| crystal | case | theory | remark | Mo 3d5/2 binding energy (referenced to the Fermi level, calibrated to one measured line) [eV] | ΔEB(Mo 3d5/2) relative to the substrate line [eV] | Mo 3d5/2 initial-state shift vs. the substrate line [eV] | core-hole screening contribution to the Mo 3d5/2 BE shift relative to the substrate signal [eV] |
|---|---|---|---|---|---|---|---|
| Mo(110)-(2×1) with 0.5 ML of O in threefold hollow sites | surface Mo atom (bonded to H, O and 10 Mo, and to C of the adsorbate; 1.0 Å below the adsorbate-free surface's top heavy atom) beside intact adsorbed GaMe3, coverage 0.89 per nm² | r2SCAN ΔSCF on r2SCAN+rVV10 geometries | its lab check passed, but had no case like this; at best metastable, as a reacted form is lower | 228.19 | 0.29 | 0.46 | -0.17 |